G0W0@ωB97X-D3(BJ)//ωB97X-D3(BJ) run on gaseous Al(iBu)3, name: triisobutylaluminium (TIBA) (remark: not checked against measurements) finished: binding energy of occupied level 2 (counted from the highest, with levels of like energy grouped) = 11.5 eV, binding energy of occupied level 3 (counted from the highest, with levels of like energy grouped) = 11.6 eV, binding energy of occupied level 4 (counted from the highest, with levels of like energy grouped) = 12.3 eV, binding energy of occupied level 5 (counted from the highest, with levels of like energy grouped) = 12.6 eV, binding energy of occupied level 6 (counted from the highest, with levels of like energy grouped) = 13.2 eV, binding energy of occupied level 7 (counted from the highest, with levels of like energy grouped) = 13.6 eV
G0W0@ωB97X-D3(BJ)//ωB97X-D3(BJ) run on gaseous In(O2CH), name: (formato)indium (remark: not checked against measurements) finished: binding energy of occupied level 2 (counted from the highest, with levels of like energy grouped) = 11.0 eV, binding energy of occupied level 3 (counted from the highest, with levels of like energy grouped) = 12.9 eV, binding energy of occupied level 4 (counted from the highest, with levels of like energy grouped) = 14.9 eV, binding energy of occupied level 5 (counted from the highest, with levels of like energy grouped) = 15.6 eV, binding energy of occupied level 6 (counted from the highest, with levels of like energy grouped) = 16.5 eV, binding energy of occupied level 7 (counted from the highest, with levels of like energy grouped) = 19.8 eV
G0W0@ωB97X-D3(BJ)//ωB97X-D3(BJ) run on gaseous MgH(NH2), name: amidohydridomagnesium (remark: not checked against measurements) finished: binding energy of occupied level 2 (counted from the highest, with levels of like energy grouped) = 10.4 eV, binding energy of occupied level 3 (counted from the highest, with levels of like energy grouped) = 12.7 eV, binding energy of occupied level 4 (counted from the highest, with levels of like energy grouped) = 15.3 eV, binding energy of occupied level 5 (counted from the highest, with levels of like energy grouped) = 25.1 eV
G0W0@ωB97X-D3(BJ)//ωB97X-D3(BJ) run on gaseous InBr2I, name: dibromoiodoindium (remark: not checked against measurements) finished: binding energy of occupied level 2 (counted from the highest, with levels of like energy grouped) = 10.9 eV, binding energy of occupied level 3 (counted from the highest, with levels of like energy grouped) = 11.5 eV, binding energy of occupied level 4 (counted from the highest, with levels of like energy grouped) = 12.0 eV, binding energy of occupied level 5 (counted from the highest, with levels of like energy grouped) = 12.2 eV, binding energy of occupied level 6 (counted from the highest, with levels of like energy grouped) = 14.6 eV, binding energy of occupied level 7 (counted from the highest, with levels of like energy grouped) = 21.4 eV
G0W0@ωB97X-D3(BJ)//ωB97X-D3(BJ) run on gaseous Ca(O2CH)2, name: bis(formato)calcium (remark: not checked against measurements) finished: binding energy of occupied level 2 (counted from the highest, with levels of like energy grouped) = 12.1 eV, binding energy of occupied level 3 (counted from the highest, with levels of like energy grouped) = 15.3 eV, binding energy of occupied level 4 (counted from the highest, with levels of like energy grouped) = 16.1 eV, binding energy of occupied level 5 (counted from the highest, with levels of like energy grouped) = 16.9 eV, binding energy of occupied level 6 (counted from the highest, with levels of like energy grouped) = 20.2 eV, binding energy of occupied level 7 (counted from the highest, with levels of like energy grouped) = 30.4 eV